Computed values

clean (001)-oriented monoclinic HfO2 surface, C atom (in C4F4; bonded to 2 C, and to Hf of the surface) of reacted hexafluorobutadiene (split into C4F4 (on Hf and O) and 2 × F (on Hf)), adsorbed at an areal density of 0.95/nm² by r²SCAN ΔSCF on r²SCAN+rVV10 geometries (remark: its lab check passed, but had no case like this; the surface is metastable, as it has a lower form; other products may be lower; less sure, as electrons probably drifted into a level that the hole pulls down) -> binding energy Eb of the carbon 1s level with respect to the vacuum level of the surface without adsorbates (calibrated to one measured line) 290.04 eV
bare θ-TaN(0001), ending in Ta, C atom (in C2H5O; bonded to 2 H, O and C) of reacted EtOH (split into C2H5O (on Ta) and H (on Ta)), adsorbed at an areal density of 1.12/nm² by r²SCAN ΔSCF on r²SCAN+rVV10 geometries (remark: its lab check passed, but had no case like this; the surface is metastable, as it has a lower form; other products may be lower) -> EB(C 1s) (EF = 0, calibrated to one experimental line) 286.50 eV